## PdTaNbS6 (space group Cm, monoclinic)
PBE+D3(BJ) results
DOS within ~0.2 eV of E_F: 0.162 states/eV per atom

## WTiO4 (space group I-4m2)
PBEsol results
DOS within ~0.2 eV of E_F: 0.304 states/eV per atom
G_Hill: 109.8 GPa
polycrystalline Young's modulus (Hill): 277.4 GPa
c11: 644.4 GPa
c12: 117.7 GPa
c13: 45.72 GPa

## CuO (space group P42/mmc, tetragonal), (101)-oriented surface, film 7.6 angstroms in thickness
PBE results
DOS within ~0.2 eV of E_F: 0.698 states/eV per atom

## TaWSi4, slab cut parallel to the (010) plane, thickness ≈ 8 Å, indexed as {001} in the underlying tetragonal cell, As substituted for the outermost Si
LDA results
remark: doubtful
DOS within ~0.2 eV of E_F: 0.443 states/eV per atom

## L12 Fe3Pt, (111)-oriented surface, film 8.5 angstroms in thickness
PBEsol results
DOS within ~0.2 eV of E_F: 1.216 states/eV per atom
spin polarisation in the vicinity of the Fermi level: -60.17 %
largest on-site spin moment: 2.782 μ_B

## NiAl (space group R-3m, rhombohedral), (11-20)-oriented surface, film 5.4 angstroms in thickness
PBE results
DOS within ~0.2 eV of E_F: 0.593 states/eV per atom

## orthorhombic RuB2, (100)-oriented surface, film 8.5 angstroms in thickness
PBEsol results
DOS within ~0.2 eV of E_F: 0.289 states/eV per atom

## ScN, slab cut parallel to the (110) plane, thickness of about 10 Å, with substitution of the outermost Sc by Zr
revPBE results
DOS within ~0.2 eV of E_F: 0.378 states/eV per atom

## SnBi (space group Cmce, orthorhombic)
PBEsol results
DOS within ~0.2 eV of E_F: 0.529 states/eV per atom

## Fe3Ni2 (space group C2/m, monoclinic), (100)-oriented surface, film 17.0 angstroms in thickness
AM05 results
DOS within ~0.2 eV of E_F: 1.110 states/eV per atom
spin polarisation in the vicinity of the Fermi level: -52.52 %
largest on-site spin moment: 2.639 μ_B

## ZrTi (space group P-3m1), (10-10) surface, 7.9 Å film
optB86b-vdW results
DOS within ~0.2 eV of E_F: 1.483 states/eV per atom

## HfPtBi (space group I4mm, tetragonal), (110)-oriented surface, film 4.8 angstroms in thickness
WC results
remark: doubtful
DOS within ~0.2 eV of E_F: 0.675 states/eV per atom

## HfZrNbN3 (space group Imm2, orthorhombic), (010)-oriented surface, film 9.0 angstroms in thickness
PBEsol results
remark: doubtful
DOS within ~0.2 eV of E_F: 0.392 states/eV per atom

## CoAgAl2 (space group P4/mmm), (110) surface, 8.1 Å film
PBEsol results
DOS within ~0.2 eV of E_F: 0.503 states/eV per atom
largest on-site spin moment: 0.076 μ_B

## Nb3VN4 (space group P-6m2, hexagonal), (11-20)-oriented surface, film 7.3 angstroms in thickness
PBEsol results
DOS within ~0.2 eV of E_F: 0.576 states/eV per atom

## NaAlSi (space group P4/nmm, tetragonal)
RPBE+D3 results
DOS within ~0.2 eV of E_F: 0.128 states/eV per atom

## Sn4As3 (space group R-3m, rhombohedral), (10-11)-oriented surface, film 10.6 angstroms in thickness
PBE results
DOS within ~0.2 eV of E_F: 0.353 states/eV per atom

## rutile WO2 (space group P42/mnm), (100) surface, 10.0 Å film
PBE results
DOS within ~0.2 eV of E_F: 0.334 states/eV per atom

## VPdNi (space group Imm2, orthorhombic), (110)-oriented surface, film 8.6 angstroms in thickness
PBEsol results
DOS within ~0.2 eV of E_F: 1.246 states/eV per atom

## Li2MnCoAs2 (space group P-4m2, tetragonal), (001)-oriented surface, film 18.7 angstroms in thickness
PBEsol results
remark: doubtful
DOS within ~0.2 eV of E_F: 0.591 states/eV per atom
spin polarisation in the vicinity of the Fermi level: -14.01 %
largest on-site spin moment: 2.382 μ_B

## Pd5AlI2 (space group I4/mmm, tetragonal), freestanding sheet, 2 ML
vdW-DF-cx results
DOS within ~0.2 eV of E_F: 0.441 states/eV per atom

## TaMo (space group Cmmm), (100) surface, 11.2 Å film
PBE results
DOS within ~0.2 eV of E_F: 1.158 states/eV per atom

## Ru
r2SCAN+SOC results
DOS within ~0.2 eV of E_F: 0.776 states/eV per atom
mean Fermi speed: 6.765 10⁵ m/s

## CuZnSTe (space group R3m, rhombohedral), (11-20)-oriented surface, film 3.8 angstroms in thickness
PBEsol results
DOS within ~0.2 eV of E_F: 0.238 states/eV per atom

## ordered Ge1.5Si1.5C (space group P3m1, trigonal)
PBEsol results
DOS within ~0.2 eV of E_F: 0.290 states/eV per atom

## W3Ni (space group Pm-3m, cubic), (111)-oriented surface, film 6.7 angstroms in thickness
PBEsol results
DOS within ~0.2 eV of E_F: 1.206 states/eV per atom

## TiSi, slab cut parallel to the (100) plane, thickness of about 13 Å, with substitution of the outermost Si by Cu
PBEsol results
DOS within ~0.2 eV of E_F: 0.688 states/eV per atom
spin polarisation in the vicinity of the Fermi level: 19.79 %
largest on-site spin moment: 0.473 μ_B

## Ag (space group R-3m, rhombohedral)
SCC-DFTB (tight binding) results
DOS within ~0.2 eV of E_F: 0.349 states/eV per atom
mean Fermi speed: 10.95 10⁵ m/s

## MnGaGe (space group P4/nmm, tetragonal)
PBEsol results
DOS within ~0.2 eV of E_F: 0.558 states/eV per atom
spin polarisation in the vicinity of the Fermi level: 4.44 %
largest on-site spin moment: 2.160 μ_B
measured: ordered moment = 1.66 μB (Cu2Sb type, for Mn, M(I) site)

## TiMoC2 (space group R-3m), (10-10) surface, 4.4 Å film
PBE results
DOS within ~0.2 eV of E_F: 0.531 states/eV per atom

## Hg (space group P6/mmm, hexagonal)
PBEsol results
DOS within ~0.2 eV of E_F: 0.152 states/eV per atom
mean Fermi speed: 9.365 10⁵ m/s

## Pt2GeSi (space group Pmn21), (100) surface, 7.3 Å film
LDA results
DOS within ~0.2 eV of E_F: 0.401 states/eV per atom